First-principles data

Within transition-state theory on optB88-vdW//r2SCAN+rVV10 (no better than guessing on published processes), the initial uptake of (2,4-dimethylpentadienyl)(ethylcyclopentadienyl)ruthenium with no inhibitor on pair of bare W(110) and, as its reference, amorphous SiO2 with 4.1 OH/nm² (precursor pressure of 10 Pa) (remark: r2SCAN+rVV10 missed its lab check on sticking probabilities; first steps on ideal surfaces, not a film's selectivity; one patch of a glass that a learned potential made; the limits are for a further step that takes 1 s or no time; the slab has a lower form; this approach missed its lab check on selectivity; uptake on SiO2 is rough; uptake on W(110) may be too high) is found to have a lower limit of log10 of the uptake rate on W(110) over that on SiO2 (150 °C) of 0.0 and a upper limit of log10 of the uptake rate on W(110) over that on SiO2 (150 °C) of 4.3.